According to HSE06, a neutral cadmium monovacancy (site 1 of 5) in ordered Cd₀.₆₂₅Zn₀.₃₇₅Se₀.₂₅Te₀.₇₅ in R3m, No. 160 (calculated in a cell of 48 atoms) (remark: doubtful: the run may have ended in a false, metastable or unconverged electronic or spin state) has a calculated max. energy gap near E_F of 0.641 eV, a calculated gap between the highest occupied and lowest unoccupied levels of 0.000 eV, a total spin moment per cell of 0.000 μ_B and a largest local magnetic moment (spin contribution) of 0.045 μ_B.

According to HSE06, a cadmium substitutional on palladium (site 4 of 4) in Sc₃Pd₇ in P-1, No. 2 (1 out of 21) has a near-Fermi-level density of states (DOS, window half-width ≈ 0.4 eV) of 0.242 states/eV per atom.